- clean Si(111)-(2×2) adatom–rest-atom surface, B atom (in BCl2; bonded to 2 Cl, and to Si of the surface) of reacted BCl3 (split into BCl2 (on Si) and Cl (on Si)), surface coverage 0.65 nm⁻²: PBEsol ΔSCF on r²SCAN+rVV10 geometries (remark: its lab check passed, but had no case like this; the real surface's full reconstruction is left out; other products may be lower; less sure, as electrons probably drifted into a level that the hole pulls down) B 1s binding energy (referenced to the vacuum level of the adsorbate-free surface, calibrated to one measured line) 195.91 eV
- (101) face of alpha-cristobalite SiO₂ carrying 4.9 hydroxyls per square nanometre as single silanols, B atom (in BCl; bonded to Cl, and to 2 O of the surface) of the adsorbed product of the step O-H* + O-BCl2* → (O)2BCl* + HCl (earlier: BCl3 binds at O-H and loses Cl as HCl), surface coverage 0.61 nm⁻²: r²SCAN ΔSCF on r²SCAN+rVV10 geometries (remark: its lab check passed, but had no case like this; the product may have lower forms) B 1s binding energy (referenced to the vacuum level of the adsorbate-free surface, calibrated to one measured line) 199.39 eV
- fluorinated monoclinic HfO₂(001) surface with 7.6 bridging F atoms per nm², B atom (bonded to 4 H and B; 1.8 Å above the adsorbate-free surface's top heavy atom) of intact adsorbed B2H6, surface coverage 0.95 nm⁻²: r²SCAN ΔSCF on r²SCAN+rVV10 geometries (remark: its lab check passed, but had no case like this; one of several forms of this termination; the surface is metastable, as it has a lower form; at best metastable, as a reacted form is lower) B 1s binding energy (referenced to the vacuum level of the adsorbate-free surface, calibrated to one measured line) 196.45 eV
- SiO₂/Si(001), added B atom (bonded to 3 Si at 2.00 to 2.02 Å; 1.0 Å into the Si from the interface) at a Si dangling bond (backed by three Si, a model of the Pb1 centre) with B in place of the Si (charge -1; spin moment 1 μB; 1.0 Å into the Si from the interface) in a stack: r²SCAN ΔSCF on HSE06 geometries (remark: atoms' shifts narrowly missed their lab check; one small model of the interface; the mean of any spin-split line) B 1s peak position in binding energy (zero at the Si VBM, one-point experimental calibration) 186.92 eV
- ZnO(101̄0) (wurtzite), fluorinated, 11.9 F per square nanometre, B atom (in BCl2; bonded to 2 Cl, and to O of the surface) of reacted BCl3 (split into BCl2 (on O) and Cl (on Zn)), surface coverage 0.75 nm⁻²: HSE06 ΔSCF on r²SCAN+rVV10 geometries (remark: its lab check passed, but had no case like this; the surface is metastable, as it has a lower form; other products may be lower) B 1s binding energy (referenced to the vacuum level of the adsorbate-free surface, calibrated to one measured line) 199.64 eV
- bare AlN(10-10), B atom (in B2H6; bonded to 3 H, and to N of the surface) of reacted B2H6 (rearranged), coverage 1.08 per nm²: PBEsol ΔSCF on r²SCAN+rVV10 geometries (remark: its lab check passed, but had no case like this; other products may be lower) B 1s binding energy (referenced to the vacuum level of the adsorbate-free surface, calibrated to one measured line) 195.07 eV